Sr$_{2}$SiS$_{4}$ [Pnma, No. 62] / DFT-r2SCAN / atomic volume 28 Å^3/atom
Ba$_{16}$Zr$_{3}$Ti$_{12}$ReO$_{48}$ [R3m, No. 160] / DFT-r2SCAN / shear modulus G 88 GPa / modulus of elasticity 217 GPa
LuBiO$_{4}$ [P2/c, No. 13], substitutional arsenic on the bismuth site (AsBi) / the study of a defect in HSE06 (on r2SCAN's structures) / donor level below the CBM (HSE06) 0.95 eV / depth of the deepest CTL from the closest band edge (HSE06 hybrid functional) 0.95 eV
Cs$_{2}$SiSe$_{4}$ [C2/m, No. 12] / DFT-HSE06 / calculated smallest direct gap 2.98 eV
ZnMo$_{8}$O$_{10}$ [Cc, No. 9] / r2SCAN+U / incompressibility 134 GPa
Hf$_{15}$PdSi$_{16}$ [Cm, No. 8] / DFT-r2SCAN / atomic volume 17 Å^3/atom
MnSn$_{2}$ (manganese distannide) [I4/mcm, No. 140] / DFT-r2SCAN (remark: with spin-orbit coupling) / E$_{compound}$ − E$_{competing}$ phases 52 meV/atom
Th5BSb4 [I4/m] / r2SCAN+rVV10 / incompressibility 85 GPa
perovskite lanthanum yttriate / DFT-HSE06 / calculated smallest direct gap 6.33 eV / calculated energy gap including spin-orbit interaction 6.31 eV
Sc3Sb2Te [Immm], interstitial H / r2SCAN+rVV10 / E$_{bind}$ (single H interstitial) -0.69 eV / ΔV$_{rel}$(H_i) 4.4 Å3 / change in total cell magnetisation on addition of one hydrogen atom 0.00 Bohr magnetons
RbAg$_{3}$Te$_{2}$ [C2/m, No. 12], (001) facet / r2SCAN+rVV10 / VBM depth below vacuum 2.6 eV
CoNi$_{7}$Si$_{8}$ [P$\bar{1}$, No. 2], (010) facet, spin-restricted / DFT-PBEsol / surface energy σ 2.1 J/m²
Y$_{2}$Ni$_{12}$As$_{7}$ [P$\bar{6}$, No. 174] / r2SCAN+rVV10 / magnetic moment 0.0 Bohr magnetons per atom
HoPdSn [Pnma, No. 62] / DFT-r2SCAN / incompressibility 103 GPa
TiVO3 [R-3], (01-12) surface / DFT-r2SCAN / surface energy σ 1.4 J/m²
Ag$_{2}$Nb$_{4}$O$_{11}$ [Cc, No. 9] / DFT-r2SCAN / position of the hole polaron level relative to the valence band edge 1.44 eV / STH binding energy 0.69 eV / energy level above the VBM of a hole self-trapped on O 0.00 eV